Task: estimate the RPBE//rev-vdW-DF2 result for SiH<sub>4</sub> on TaSi<sub>2</sub>(10-12) with Si termination and an Br precoverage of 7.9 per nm² (simulation cell of 1.53 nm² in the surface plane) (remark: the layer has a lower arrangement that the search missed; may include a further rebuilding of the surface; a rough estimate, and no saddle; the path's top lies elsewhere).
Answer: E<sub>barrier</sub> for adlayer penetration, from the gas phase 2.28 eV